Task: estimate the DFT (PBEsol) result for the (110) surface of Li3NbO4 (Pmn21) (8.5 Å film).
Answer: ionization potential (IP) 6.41 eV

Task: estimate the rev-vdW-DF2 result for the (010) surface of InGa3N2Sb2 (Cm) (5.7 Å film).
Answer: ionization potential (IP) 5.02 eV

Q: What does AM05 give for the (100) surface of Ag2ClBr (Fmm2) (5.6 Å film)?
A: The ionization potential (IP) is 5.90 eV.

Q: What does DFT (r2SCAN) give for a (010) slab of ordered Mg₀.₅Cd₀.₅S₀.₂₅Te₀.₇₅ (Cm) (6.7 Å thin film)?
A: The ionization potential (IP) is 5.77 eV.

Task: estimate the DFT (r2SCAN) result for a (110) slab of Sr₂Sn₃O₈ (C2/m) (16.7 Å thin film).
Answer: ionization potential (IP) 5.65 eV

Q: What does WC give for the (100) surface of In5Cl3I2 (C2/m) (6.3 Å film)?
A: The ionization potential (IP) is 4.73 eV.

Task: estimate the r2SCAN+rVV10 result for a (001) slab of Mn₂CuAs₂O₈ (P1̄) (12.3 Å thin film).
Answer: ionization potential (IP) 5.84 eV

Q: What does rVV10 give for the (100) surface of In3P2As (Pmn21) (10.5 Å film)?
A: The ionization potential (IP) is 5.16 eV.

Q: What does optB88-vdW give for the (100) surface of Ag2GeTe3 (Imm2) (8.9 Å film)?
A: The ionization potential (IP) is 5.02 eV.

Q: What does HSE06@PBE give for a (001) slab of ordered PbS₀.₂₅Se₀.₅Te₀.₂₅ (C2/m) (14.2 Å thin film)?
A: The ionization potential (IP) is 5.63 eV.

Task: estimate the hybrid DFT (HSE06) result for a (010) slab of Cu₂SiSe₃ (Cc) (17.4 Å thin film).
Answer: ionization potential (IP) 5.74 eV

Task: estimate the hybrid DFT (HSE06) result for a (100) slab of stannite copper cadmium germanium sulfide (8.2 Å thin film).
Answer: ionization potential (IP) 6.37 eV

Task: estimate the hybrid DFT (HSE06) result for a (100) slab of ordered Cs₀.₅Rb₀.₅HCl₂ (I422) (14.3 Å thin film).
Answer: ionization potential (IP) 7.73 eV

Task: estimate the hybrid DFT (HSE06) result for a (010) slab of ordered In₀.₇₅Ga₀.₂₅P₀.₂₅Sb₀.₇₅ (Cm) (11.1 Å thin film).
Answer: ionization potential (IP) 5.04 eV

Task: estimate the DFT (r2SCAN) result for a (100) slab of lanthanum ytterbium oxide perovskite (9.0 Å thin film) (remark: 4f levels left out).
Answer: ionization potential (IP) 5.51 eV

Task: estimate the PBEsol+D3 result for the (100) surface of In2GaAl2Sb5 (I-4m2) (4.5 Å film).
Answer: ionization potential (IP) 4.75 eV

Task: estimate the DFT (r2SCAN) result for a (100) slab of CsAuH₃ (I4/mmm) (12.5 Å thin film).
Answer: ionization potential (IP) 5.42 eV

Q: What does DFT-LDA give for a free-standing 2D crystal of WMo₂Se₄Te₂ (Cm) (2 monolayers) (remark: doubtful)?
A: The ionization potential (IP) is 5.64 eV.

Task: estimate the DFT (PBEsol) result for a (110) slab of K₂NaIrH₆ (Fm3̄m) (8.5 Å thin film).
Answer: ionization potential (IP) 4.23 eV

Task: estimate the DFT (PBEsol) result for a (112̄0) thin film of LiBr (lithium bromide) (around 8 angstroms thick, outermost bromine swapped out for fluorine).
Answer: ionization potential (IP) 6.36 eV

Q: What does DFT (PBEsol) give for a (001) slab of RhSbS (P2₁3) (9.0 Å thin film)?
A: The ionization potential (IP) is 4.87 eV.

Q: What does DFT (r2SCAN) give for a (101̄0) slab of Pb₅CdS₆ (P3̄m1) (3.6 Å thin film)?
A: The ionization potential (IP) is 4.68 eV.

Task: estimate the EV93 result for Zn at the Al position (ZnAl) (6-fold site) in a sheet of Al₂S₃ (aluminium sulphide) (1/8 substitution) (remark: doubtful).
Answer: ionization potential (IP) 6.23 eV

Q: What does hybrid DFT (HSE06) give for a (010) slab of In₂MnZr₂S₆ (C2/m) (10.9 Å thin film) (remark: not the ground state)?
A: The ionization potential (IP) is 5.64 eV.